DFT results

| Crystal | Space group | System | Functional | Result |
|---|---|---|---|---|
| ordered In0.25Ga0.75Se0.5S0.5 | P-3m1 | Ga-site Al (next to 1 Ga and 3 Se), on 1 of 18 sublattice sites | r2SCAN+D3(BJ) | lattice parameter a 3.725 angstrom; unit-cell parameter c 32.18 angstrom; average of the 4 shortest interatomic distances from the doping site 2.433 angstrom; volumetric strain based on volume per atom 0.056 % |
| Hf3AlN | Cmcm | Ru substituting for Hf (15-fold site), 1 in 18 | DFT (r2SCAN) | lattice parameter a 3.291 angstrom; cell length b 11.27 angstrom; unit-cell parameter c 8.802 angstrom; average of the 2 shortest interatomic distances from the doping site 2.345 angstrom; volumetric strain based on volume per atom -1.741 % |
| Sn2Si2CGe3 | Cmm2 | - | DFT (r2SCAN) | lattice parameter a 7.872 angstrom; cell length b 15.64 angstrom; unit-cell parameter c 5.561 angstrom |
| TiTaN | P3m1 | O substituting for N, 1 in 9 | DFT (r2SCAN) | lattice parameter a 3.026 angstrom; unit-cell parameter c 4.839 angstrom; average of the 6 shortest interatomic distances from the doping site 2.173 angstrom; volumetric strain based on volume per atom -0.001 % |
| YZn12 | C2/m | Zn-site Ga (site 3 of 3), on 1 of 24 sublattice sites | DFT (r2SCAN) | lattice parameter a 10.14 angstrom; cell length b 8.753 angstrom; unit-cell parameter c 5.165 angstrom; average of the 10 shortest interatomic distances from the doping site 2.721 angstrom; volumetric strain based on volume per atom 0.667 % |
| LiAgGa2S4 | I-4 | - | DFT (r2SCAN) | lattice parameter a 5.666 angstrom; unit-cell parameter c 10.34 angstrom |
| copper(II) aluminate spinel | - | Al-site Re, on 1 of 8 sublattice sites | DFT-PBEsol | lattice parameter a 8.162 angstrom; average of the 6 shortest interatomic distances from the doping site 1.968 angstrom; volumetric strain based on volume per atom 3.056 % |
| CaCrNiP2 | F222 | - | DFT (r2SCAN) | lattice parameter a 5.382 angstrom; cell length b 5.384 angstrom; unit-cell parameter c 10.83 angstrom; theoretical density 4.502 g/cm^3; mean nearest-neighbour (NN) spacing 2.409 angstrom; mean Ca–neighbor distance (22 nearest neighbors) 3.375 angstrom |
| SrO | - | (10-11) film, about 15 Å thick | DFT-PBEsol | lattice parameter a 4.236 angstrom; cell length b 12.58 angstrom; mean nearest-neighbour (NN) spacing 2.387 angstrom; vertical distance between the top and bottom atoms 13.52 angstrom |
| Cu3Au-type CrPt3 | - | Pt-site Au, on 1 of 24 sublattice sites | DFT (r2SCAN) | lattice parameter a 3.901 angstrom; average of the 12 shortest interatomic distances from the doping site 2.781 angstrom; volumetric strain based on volume per atom 0.557 % |
| Mn5Ta4V | P4/mmm | - | DFT (r2SCAN) | lattice parameter a 3.012 angstrom; unit-cell parameter c 15.04 angstrom; theoretical density 12.77 g/cm^3; mean nearest-neighbour (NN) spacing 2.600 angstrom; shortest nearest-neighbor distance 2.547 angstrom |
| Ca4In2O | I4_1/amd | - | DFT (r2SCAN) | lattice parameter a 4.918 angstrom; unit-cell parameter c 27.66 angstrom; theoretical density 4.031 g/cm^3; mean nearest-neighbour (NN) spacing 2.633 angstrom; shortest nearest-neighbor distance 2.343 angstrom |
| In5Ga3As8 | R3 | Al substituting for Ga, 1 in 6 | DFT (r2SCAN) | lattice parameter a 10.33 angstrom; unit-cell parameter c 12.55 angstrom; average of the 4 shortest interatomic distances from the doping site 2.523 angstrom; volumetric strain based on volume per atom -0.051 % |
| mercuric selenide | P4_2/mnm | - | DFT (r2SCAN) | lattice parameter a 7.552 angstrom; unit-cell parameter c 4.370 angstrom |
| Ga3Al3P2As4 | Pmm2 | - | DFT (r2SCAN) | lattice parameter a 3.962 angstrom; cell length b 11.89 angstrom; unit-cell parameter c 5.598 angstrom |
| Al2As2Ca | R-3m | - | DFT (r2SCAN) | lattice parameter a 3.977 angstrom; unit-cell parameter c 25.49 angstrom |
| Ag2NbPd9 | P4/mmm | - | DFT (r2SCAN) | lattice parameter a 3.954 angstrom; unit-cell parameter c 11.84 angstrom |
| silver(I) chloride | - | (001)-cut slab, slab thickness of about 8 Å | DFT-PBEsol | lattice parameter a 3.850 angstrom; mean nearest-neighbour (NN) spacing 2.698 angstrom; vertical distance between the top and bottom atoms 5.591 angstrom |
| Mo2S8TaV | Pmm2 | - | r2SCAN+D3(BJ) | lattice parameter a 3.213 angstrom; cell length b 12.11 angstrom; unit-cell parameter c 5.575 angstrom |
| chalcopyrite cadmium silicon diarsenide | I-42d | Si-site Fe, 10% Fe doping | DFT (r2SCAN) | lattice parameter a 5.909 angstrom; unit-cell parameter c 11.00 angstrom; average of the 4 shortest interatomic distances from the doping site 2.383 angstrom; volumetric strain based on volume per atom 0.209 % |
| AuZn4Zr | P6/mmm | - | DFT (r2SCAN) | lattice parameter a 4.293 angstrom; unit-cell parameter c 6.003 angstrom |
| MnPd9Au2 | P4/mmm | Ag substituting for Au, 1 in 4 | DFT (r2SCAN) | lattice parameter a 3.925 angstrom; unit-cell parameter c 11.91 angstrom; average of the 12 shortest interatomic distances from the doping site 2.802 angstrom; volumetric strain based on volume per atom -0.133 % |
| Sn2SrTe3 | Pmc2_1 | - | hybrid DFT (HSE06) | lattice parameter a 4.336 angstrom; cell length b 11.84 angstrom; unit-cell parameter c 7.970 angstrom; theoretical density 5.743 g/cm^3; mean nearest-neighbour (NN) spacing 3.069 angstrom; shortest nearest-neighbor distance 2.907 angstrom |
| ordered Ga3.5Al0.5N3As | P3m1 | Ga-site Zn (site 4 of 7), on 1 of 21 sublattice sites | DFT (r2SCAN) | lattice parameter a 3.328 angstrom; unit-cell parameter c 22.57 angstrom; d_avg (doped site to nearest atom) 1.933 angstrom; volumetric strain based on volume per atom -0.819 % |